Compound; Symmetry; Case; Method; Result
cobalt phosphide (Co₂P); Pnma, No. 62; -; DFT (PBEsol); maximum first-shell P–neighbour separation r_max 2.500 angstrom
Al₆AsP₂Sb₃; Cm, No. 8; ε_[001] = +0.8%, uniaxial; DFT (PBE); "maximum first-shell P–neighbour separation r_max 2.482 angstrom; average transverse strain -0.205 %"
Ga3Al2P5; Cm; -3% uniaxial strain along [100]; DFT-LDA; "maximum first-shell P–neighbour separation r_max 2.345 angstrom; average transverse strain 0.672 %"
orthorhombic WP₂; -; -; DFT (PBE); maximum first-shell P–neighbour separation r_max 2.169 angstrom
In₅N₂P₃; Imm2, No. 44; ε_[100] = -1.5%, uniaxial; DFT (PBEsol); "maximum first-shell P–neighbour separation r_max 2.552 angstrom; average transverse strain 0.425 %"
Al₁₂Sb₃PAs₈; Cm, No. 8; (001) biaxial strain, ε = +1.5%; DFT (PBE); "maximum first-shell P–neighbour separation r_max 2.467 angstrom; εzz (z normal to the (001) plane) -1.144 %"
GaAlAsP; Pmm2; at 1.5 GPa; DFT (PBEsol); "maximum first-shell P–neighbour separation r_max 2.365 angstrom; volumetric strain -1.827 %"
Li₂PNO₂; Cmc2₁, No. 36; -; DFT (PBEsol); maximum first-shell P–neighbour separation r_max 1.637 angstrom
GaAl₂BP₄; Pm, No. 6; (001) biaxial strain, ε = +2%; DFT (PBE); "maximum first-shell P–neighbour separation r_max 2.459 angstrom; εzz (z normal to the (001) plane) -1.651 %"
Ga₃P₂As; Imm2, No. 44; ε_[001] = +2.4%, uniaxial; DFT (PBE); "maximum first-shell P–neighbour separation r_max 2.406 angstrom; average transverse strain -0.672 %"
ZrPtP2Cl2; Pm; +1% uniaxial strain along [100]; PBE+D3(BJ); "maximum first-shell P–neighbour separation r_max 2.739 angstrom; average transverse strain -0.517 %"
In₄Ga₂P₃As₃; Cm, No. 8; ε_[001] = -1.5%, uniaxial; DFT (PBEsol); "maximum first-shell P–neighbour separation r_max 2.548 angstrom; average transverse strain 0.396 %"
Al₄PAs₃; Pmm2, No. 25; (001) biaxial strain, ε = -2.4%; DFT (PBEsol); "maximum first-shell P–neighbour separation r_max 2.376 angstrom; εzz (z normal to the (001) plane) 2.388 %"
CrMnP₂S₆; C2, No. 5; (001) biaxial strain, ε = +0.5%; rev-vdW-DF2; "maximum first-shell P–neighbour separation r_max 2.199 angstrom; εzz (z normal to the (001) plane) -0.261 %"
platinum indium phosphide (Pt₂InP); Pmn2₁, No. 31; ε_[001] = -1%, uniaxial; DFT (PBEsol); "maximum first-shell P–neighbour separation r_max 2.690 angstrom; average transverse strain 0.425 %"
Ga5P2As2Sb; Cm; +2% biaxial strain in the (001) plane; DFT (PBEsol); "maximum first-shell P–neighbour separation r_max 2.420 angstrom; εzz (z normal to the (001) plane) -1.428 %"
tantalum niobium phosphide (TaNbP₂); Pmm2, No. 25; ε_[100] = -1%, uniaxial; DFT (PBEsol); "maximum first-shell P–neighbour separation r_max 2.523 angstrom; average transverse strain 0.266 %"
ScGa₂PO₇; Cm, No. 8; ε_[010] = +0.75%, uniaxial; DFT-LDA; "maximum first-shell P–neighbour separation r_max 1.562 angstrom; average transverse strain -0.184 %"
In₃GaP₂As₂; Amm2, No. 38; 1 GPa; DFT (PBEsol); "maximum first-shell P–neighbour separation r_max 2.541 angstrom; volumetric strain -1.492 %"
Al3PAs2; Cmc21; +3% uniaxial strain along [010]; DFT (PBEsol); "maximum first-shell P–neighbour separation r_max 2.399 angstrom; average transverse strain -0.747 %"
monoclinic NiP2; C2/c; +0.8% biaxial strain in the (100) plane; DFT (PBEsol); "maximum first-shell P–neighbour separation r_max 2.238 angstrom; εzz (z normal to the (100) plane) -0.743 %"
In₂Al₂As₂SbP; Pm, No. 6; (100) biaxial strain, ε = +1%; DFT (PBE); "maximum first-shell P–neighbour separation r_max 2.643 angstrom; εzz (z normal to the (100) plane) -1.006 %"
beta-Mg₂P₂O₇; -; (001) biaxial strain, ε = -0.8%; DFT (PBEsol); "maximum first-shell P–neighbour separation r_max 1.576 angstrom; εzz (z normal to the (001) plane) 0.690 %"
indium gallium aluminum phosphide (In₄GaAlP₆); Pm, No. 6; ε_[100] = -3%, uniaxial; DFT (PBE); "maximum first-shell P–neighbour separation r_max 2.580 angstrom; average transverse strain 0.803 %"